Computed values

| crystal | symmetry | case | functional | remark | result |
|---|---|---|---|---|---|
| CsNb3O6(0001) surface | P63/mcm, no. 193 | - | r2SCAN | may be polar | specific surface energy 0.64 J/m^2 |
| La3AsTe3 | P213, no. 198 | - | r2SCAN+rVV10 | - | modulus of rigidity 32 GPa; Young's modulus E 82 GPa |
| RbW2O4F5 | P2/c, no. 13 | - | HSE06+D3 | - | net spin moment 0.00 μ_B/atom |
| Mg9Sb2AsN3 | P4/mmm | - | r2SCAN+rVV10 | - | net spin moment 0.00 μ_B/atom |
| CsGe2Nb8Te8 | P4/m, no. 83 | no spin | r2SCAN+rVV10 | - | volume 27.5 A^3/atom |
| BeSiP2 | Pna21 | - | r2SCAN | - | formation energy -0.44 eV per atom |
| TlMg3Zn8Te12 | P1, no. 1 | - | HSEsol | - | volume 30.0 A^3/atom |
| ordered OsGe0.25Si0.75 | P21, no. 4 | - | r2SCAN | - | bulk modulus B_0 217 GPa |
| Mn4VN5 | I4/m, no. 87 | - | r2SCAN | - | modulus of rigidity 124 GPa; Young's modulus E 315 GPa |
| In6WO12 | R-3, no. 148 | - | HSE06 | - | calculated band gap 3.70 eV |
| Sb9Te(0001) surface | R-3m, no. 166 | - | r2SCAN+D4 | - | E_vac − E_F 4.25 eV |
| Sc3Hf2B4N3 | P3m1 | - | r2SCAN | - | density 7.49 g/cm^3; E_compound − E_competing phases 47 meV atom⁻¹; crystal binding energy relative to isolated atoms 6.91 eV per atom; density of states at the Fermi energy 0.12 per eV per atom |
| Fe2TcIn | I4/mmm, no. 139 | - | r2SCAN | - | formation energy 0.03 eV per atom |
| SrAlSiN3 | Cc, no. 9 | - | an estimate of Ce³⁺'s light (r2SCAN+U ΔSCF and a learned potential's force constants) | - | estimated Ce³⁺ Stokes shift 0.51 eV; estimated spectral width of each of the two luminescence bands of trivalent cerium at 300 K 283 meV |
| Tl4Ru4O13 | R-3m | - | r2SCAN | - | volume 12.8 A^3/atom |
| FeZn(001) surface | P4/nmm, no. 129 | - | r2SCAN | - | specific surface energy 1.32 J/m^2 |